Calculated properties

monoclinic ordered Sn0.5Ge0.5I2 (No. 10)
functional: DFT-LDA
mean atomic volume: 36 Å³ per atom

CoZn (P63/mmc), (10-10) surface, 9.0 Å film
functional: WC
N(E) within ~0.2 eV of E_F: 0.933 states/eV per atom
spin polarisation near the Fermi level: -59.12 %
largest atomic spin magnetic moment: 1.527 Bohr magnetons